DFT results

* TlSbP2Se6 (No. 4): r2SCAN+rVV10 binding energy EB of the indirect exciton screened by both electronic and ionic polarisation 0.0419 eV, lowest exciton binding energy including phonon screening 0.0419 eV, phonon-screened radius of the lowest exciton 11.0 Å, phonon energy ħω below which 90% of the lattice screening arises 27 meV, fraction of the lowest exciton's binding energy lost to lattice screening 50 %, Eb(direct exciton)/ħω(highest polar phonons) 1.87
* uranium(VI) oxide (UO3) (No. 194): r2SCAN+D4 binding energy EB of the indirect exciton screened by both electronic and ionic polarisation 0.0288 eV, lowest exciton binding energy including phonon screening 0.0288 eV, phonon-screened radius of the lowest exciton 5.6 Å, fraction of the lowest exciton's binding energy lost to lattice screening 86 %, phonon energy ħω below which 90% of the lattice screening arises 96 meV
* Sr2AtIF2 (No. 99): r2SCAN+rVV10 binding energy EB of the indirect exciton screened by both electronic and ionic polarisation 0.1256 eV, lowest exciton binding energy including phonon screening 0.1256 eV, phonon-screened radius of the lowest exciton 9.4 Å, fraction of the lowest exciton's binding energy lost to lattice screening 47 %, phonon energy ħω below which 90% of the lattice screening arises 43 meV